formula  symmetry  system  functional  remark  result
K2SeBr6  Fm-3m  at 2 GPa  DFT-LDA  -  theoretical band gap 1.1 eV
tetragonal Cs2CuBiBr6  P4/mmm  using the Cs2CuBiI6 cell parameters  GGA-PBE  doubtful  density of states within about 0.2 eV of the Fermi level 0.199 states/eV per atom
AuInTe2  P-6m2  -  PBE+D3(BJ)  -  density 6.997 g/cm³; mean distance to the nearest neighbour 2.795 Å; lattice constant a 4.681 Å; lattice constant c 21.27 Å; mean distance from the In site to its first shell of neighbours 2.905 Å
rhombohedral ordered Sn0.2Ge0.8S0.6Te0.4  R3m  -4.5% uniaxial deformation along [1-100]  rev-vdW-DF2  -  theoretical band gap 0.0 eV
tetragonal TiNbO4  I-4m2  under biaxial strain of -1.2% in the (001) plane  GGA-PBEsol  -  magnetic moment 0.1 μB/atom
tetragonal LiAsZr2O6  P4/mmm  -  AM05  -  electron effective mass 0.42 m_e
trigonal NiAgIn3  P3m1  -  GGA-PBE  -  density of states within about 0.2 eV of the Fermi level 0.285 states/eV per atom
zinc blende SiC  -  under biaxial strain of -1% in the (111) plane  Tersoff (force field)  -  energy relative to the unstrained cell 3.921 meV/atom; mean in-plane stress, positive in tension -6.350 GPa
orthorhombic CdSnO3  Pnma  -  GGA-PBEsol  -  volume 12 Å³/atom
triclinic ordered AlTa0.5Nb0.5N2O  P1  under biaxial strain of -1% in the (001) plane  SevenNet-l3i5+D3(BJ) (machine-learned potential)  -  volume 16 Å³/atom
FePtPd2  Fm-3m  at 6 GPa  WC  -  density of states within about 0.2 eV of the Fermi level 0.817 states/eV per atom; mean Fermi velocity 3.071 10⁵ m/s; spin polarisation near the Fermi level -17.19 %; largest spin moment on one atom 3.099 μB
trigonal CsAu3O2  P-3m1  -  GGA-PBEsol  -  electron effective mass 0.78 m_e